We ran r2SCAN+rVV10 on MnBiSe3 (P2_1/m, #11) (T = 300 K) and found that its median free path (heat carriers) is 4.8 nm, its median speed (heat carriers) is 1.4 km/s and its median lifetime (heat carriers) is 3.4 ps.
We ran r2SCAN on RhAlF6 (R-3, #148) (T = 600 K) and found that its median free path (heat carriers) is 19 nm, its median speed (heat carriers) is 3.8 km/s and its median lifetime (heat carriers) is 4.7 ps.
When Ti2Fr2O5 (C2/m, #12) (T = 300 K) is calculated with r2SCAN+U, the median free path (heat carriers) is 7.7 nm, the median speed (heat carriers) is 1.9 km/s and the median lifetime (heat carriers) is 7.2 ps.
When RuSrTeO6 (P312, #149) (T = 300 K) is calculated with r2SCAN, the median free path (heat carriers) is 28 nm, the median speed (heat carriers) is 2.8 km/s and the median lifetime (heat carriers) is 8.7 ps.
When MgSr3Ge2 (Ibam, #72) (T = 300 K) is calculated with r2SCAN, the median free path (heat carriers) is 18 nm, the median speed (heat carriers) is 2.0 km/s and the median lifetime (heat carriers) is 8.2 ps.
We ran r2SCAN+rVV10 on AlIn4CuSe8 (P-42m, #111) (T = 300 K) and found that its median free path (heat carriers) is 59 nm, its median speed (heat carriers) is 1.7 km/s and its median lifetime (heat carriers) is 34 ps.
We ran r2SCAN on HfBa4O6 (R-3c, #167) (T = 300 K) and found that its median free path (heat carriers) is 16 nm, its median speed (heat carriers) is 2.1 km/s and its median lifetime (heat carriers) is 7.2 ps.
When BeCdTe2 (Cm, #8) (T = 600 K) is calculated with r2SCAN+rVV10, the median free path (heat carriers) is 46 nm, the median speed (heat carriers) is 1.8 km/s and the median lifetime (heat carriers) is 26 ps.
When AuFeF6 (R-3, #148) (T = 300 K) is calculated with r2SCAN+U, the median free path (heat carriers) is 27 nm, the median speed (heat carriers) is 2.8 km/s and the median lifetime (heat carriers) is 9.5 ps.
We ran r2SCAN on Ru2Eu5O12 (C2/m, #12) (T = 600 K) and found that its median free path (heat carriers) is 28 nm, its median speed (heat carriers) is 2.7 km/s and its median lifetime (heat carriers) is 7.6 ps.
We ran r2SCAN+rVV10 on WMoTeSe3 (P-6m2) (at 600 K) and found that its median free path (heat carriers) is 56 nm, its median speed (heat carriers) is 2.5 km/s and its median lifetime (heat carriers) is 21 ps.
We ran r2SCAN on BiCaO3 (R3, #146) (T = 300 K) and found that its median free path (heat carriers) is 57 nm, its median speed (heat carriers) is 2.4 km/s and its median lifetime (heat carriers) is 19 ps.
When C49 HfSi2 (Cmcm) (at 600 K) is calculated with r2SCAN, the median free path (heat carriers) is 32 nm, the median speed (heat carriers) is 3.1 km/s and the median lifetime (heat carriers) is 10 ps.
We ran r2SCAN on SrMgB2O5 (P21/c) (at 600 K) and found that its median free path (heat carriers) is 7.0 nm, its median speed (heat carriers) is 2.8 km/s and its median lifetime (heat carriers) is 2.3 ps.
We ran r2SCAN+rVV10 on RhSeF (P3m1, #156) (T = 600 K) and found that its median free path (heat carriers) is 18 nm, its median speed (heat carriers) is 2.8 km/s and its median lifetime (heat carriers) is 5.5 ps.
We ran r2SCAN+U on ZnMnGeO4 (Pnma) (at 300 K) and found that its median free path (heat carriers) is 25 nm, its median speed (heat carriers) is 2.9 km/s and its median lifetime (heat carriers) is 6.5 ps.